DD-RSH-CAM run on cubic ordered Ga0.875Al0.125As in F-43m, no. 216, Cr-for-Al substitution, ordered alloy (remark: may be too deep; this method missed its lab check on levels) finished: zero-phonon line (ZPL) for electron capture at q = 0 = 1.27 eV, structural relaxation energy after a defect of charge 0 captures an electron = 0.14 eV, mean phonon energy Eph for capture of an electron by the 0 charge state = 25 meV, lower limit of the Huang-Rhys parameter for electron capture at q = 0 = 5.7, classical ΔEb for nonradiative electron capture at charge 0 = 2.20 eV, vertical emission energy for radiative electron capture by the 0 state = 1.13 eV
r2SCAN on r2SCAN+rVV10 geometries run on low-cristobalite SiO2 (101) facet terminated by single silanols at 4.9/nm², Br atom (bonded to Ta; Br-Ta 2.40 Å) of intact adsorbed TaBr5, adsorbed at a surface density of 0.61 × 10¹⁴ per cm² finished: ground-state QTAIM charge of Br = -0.40 e, Br Bader charge (core-hole state, incl. hole charge) = 0.17 e, Bader electrons gained by the adsorbate upon core-hole creation (overestimates the charge transfer) = 0.10
r2SCAN on HSE06 geometries run on wurtzite AlN in P63mc, Li on Al's site next to O on N's site, charge 0, spin 1/2, about Cs symmetry, nucleus: O with 3 Al at 1.86 to 1.88 Å and 1 Li at 2.03 Å, part of the defect, 3.42 Å from the atom with the most spin (remark: in a test radical the isotropic part was over 25% off the all-electron value) finished: Fermi contact hyperfine coupling a_iso of ¹⁷O = -0.03 MHz, axial component of the ¹⁷O hyperfine tensor, (A∥ − A_iso)/2 = -0.61 MHz
transition-state theory on HSE06-D3(BJ)//r2SCAN+rVV10 run on InP (110) surface, otherwise clean, reaction Al(CH3)2* → AlCH3* + CH3* (decomposition of an adsorbed fragment; the group's CH3 moves to a surface In atom that is bonded to its site, and its Al atom bonds to a surface P atom that is two bonds from its site) at two bonded surface atoms (In-CH3 and P-Al(CH3)2), 1.47 nm² slab cell (remark: r2SCAN+rVV10 missed its lab check on barriers; the surface rearranged as it relaxed) finished: log10 of the rate constant in s⁻¹ from the start of the path at 400 °C = 7.4, log10 of the rate constant in s⁻¹ from the start of the path at 550 °C = 8.4, log10 of the rate constant in s⁻¹ from the start of the path at 700 °C = 9.1
rev-vdW-DF2 run on reaction Ru(CH2CHCHCH2)(PhEt)* → Ru(CH2CHCHCH2)* + PhEt* on Ru(0001) precovered with 7.5 O per nm², 1.59 nm² cell, PhEt: ethylbenzene (remark: this method missed its lab check on clean surfaces' barriers; an adsorbate's ring lies on the surface, and has nearly left its metal; an adsorbed state may be short-lived; the saddle is mainly another motion than the bond's breaking) finished: forward barrier Ea,fwd, referenced to the adsorbed reactant = 0.06 eV
TASK run on an O vacancy near the interface of SiO2 on GaN(1-100), 5.4 Å into the amorphous SiO2 from interface 1, at a site bonded to 2 Si (remark: one site in one model; the same calculation in HSE06 missed its lab check) finished: U_eff (q = +1) = -1.49 eV
rev-vdW-DF2 run on the reaction HCOOH* → COOH* + H* on Mo(110) precovered with 2.7 N(CH3)2 per nm², 1.12 nm² cell (remark: this method missed its lab check on clean surfaces' barriers) finished: forward barrier Ea,fwd, referenced to the adsorbed reactant = 0.31 eV, reverse barrier height, Eb,rev, from products at infinite separation on the surface = 0.99 eV, change in apparent activation energy relative to the clean surface, both measured from the gas phase = 0.01 eV
LAK on r2SCAN geometries run on amorphous Ga-Zn-O with Ga:Zn = 1:1, Zn atom (bonded to 4 O; 3.57 Å from the defect) at interstitial H (charge +1; as a hydroxyl; nearest metals Ga at 2.4 Å, Zn at 2.6 Å, Ga at 3.2 Å, Zn at 3.4 Å and Zn at 3.6 Å) (remark: such values missed their lab check; a learned potential made the glass; includes a lasting rearrangement of the glass) finished: ⁶⁷Zn quadrupolar coupling constant C_Q = 22.0 MHz